Calculated properties

Li₆Cd₂ZnSi₃Se₁₂ (space group Pmn2₁) by r²SCAN+rVV10 => modulus of rigidity 16 GPa, tensile modulus 42 GPa